Within r²SCAN+U, trigonal Os2NiTlO8 (P-3) is found to have a theoretical band gap including spin-orbit coupling of 0.00 eV.

orthorhombic IrNi2Ta (Cmcm) was studied in DFT (r2SCAN), where its theoretical band gap including spin-orbit coupling equals 0.00 eV.

Within DFT (r2SCAN), tetragonal Au2PtRh (P4mm) is found to have a theoretical band gap including spin-orbit coupling of 0.00 eV.

Within DFT (r2SCAN), orthorhombic IrNbP (Pnma) is found to have a theoretical band gap including spin-orbit coupling of 0.00 eV.

Ba5Au3 (P63/mcm) was studied in DFT (r2SCAN), where its theoretical band gap including spin-orbit coupling equals 0.00 eV.

tetragonal CoTa4Ge (P4/mcc) was studied in DFT (r2SCAN), where its theoretical band gap including spin-orbit coupling equals 0.00 eV.

Within DFT (r2SCAN), orthorhombic AlW5 (Cmmm) is found to have a theoretical band gap including spin-orbit coupling of 0.00 eV.

Within DFT (r2SCAN), Sn (P6/mmm) is found to have a theoretical band gap including spin-orbit coupling of 0.00 eV. In experiments on Sn (α), the band gap is 0.0 eV (300 K, direct).

hexagonal Zn3Ir2Ti3 (P-62m) was studied in DFT (r2SCAN), where its theoretical band gap including spin-orbit coupling equals 0.00 eV.

tetragonal La2SiTe (P4/mmm) was studied in hybrid DFT (HSE06), where its theoretical band gap including spin-orbit coupling equals 0.00 eV.

Within DFT (r2SCAN), tetragonal Pt9Ti2Sc (P4/mmm) is found to have a theoretical band gap including spin-orbit coupling of 0.00 eV.

tetragonal Rh9FeTa2 (P4/mmm) was studied in DFT (r2SCAN), where its theoretical band gap including spin-orbit coupling equals 0.00 eV.